Calculated properties

## α-cristobalite SiO2(101) with 4.9 single silanols per nm², reaction O-Zr(NMe2)3* + H → O-Zr(NMe2)2* + HNMe2 (ligand's removal by a hydrogen atom; following O-H* + Zr(NMe2)4 → O-Zr(NMe2)3* + HNMe2; the grafted Zr is bonded to one O and one OH of the surface), 1.63 nm² cell
RPBE//r²SCAN+rVV10 results
remark: not checked against measurements; a lower path may exist; an electron probably moves on adsorption; the surface has already gained unpaired spins
forward reaction barrier from the adsorbed state: 0.49 eV

## Si(100)-2×1:H, with a single H on every dimer atom, reaction Si-H* + AcOH → Si-OAc* + H2 (AcOH = acetic acid), surface cell area 1.18 nm²
HSE06-D3(BJ)//r²SCAN+rVV10 results
remark: r2SCAN+rVV10 missed its lab check on barriers
transition-state energy relative to the adsorbed state: 1.19 eV
energy of the transition state with respect to the separated reactants: 0.83 eV

## Si0.5Ge0.5(100)(2×1) with one H per dimer atom, etch step (*Ge)2(*GeH)SiF + HF(g) + H2O(g) → (*Ge)2SiF2 + *GeH2 + H2O(g) (HF breaking the Si-Ge dimer bond, with H2O as the proton's relay), site with one Si atom initially bonded to one F (1.61 Å) and three Ge (2.38, 2.39, 2.45 Å), 1.22 nm² surface cell
ωB97M-V//r²SCAN+rVV10 results
remark: r2SCAN+rVV10 missed its lab check on barriers; a higher saddle may lie on the way; a lower path may exist; one random arrangement of the alloy; the saddle covers only a later part of the step
intrinsic barrier from the adsorbed state: 0.95 eV
E_TS − E_separated reactants: 0.11 eV

## amorphous phase of Zn2SiO4, reaction Si-O + HF → Si-F + H-O of one molecule with one Si-O bond, mean from a sample of 2 typical bonds
r²SCAN+rVV10 results
remark: barely checked against measurements; a learned potential made the glass; probably about 0.2 eV too low, to judge by coupled cluster on molecules; the search is unsure in glasses with a metal; many such bonds gave no path; the molecule may have easier ways to react; at some sites a higher saddle may lie on the way; at some sites it includes the molecule's move from another atom, where it may react more easily; at some sites the molecule is no longer intact at the start
barrier height from the molecule's lowest-energy configuration adjacent to the bond: 0.55 eV